Simulation summary

Within DFT (r2SCAN), La$_{2}$Ir$_{3}$Ga (No. 166) is found to have a lattice parameter along the a axis of 5.708 Å and a c-axis lattice parameter of 12.22 Å.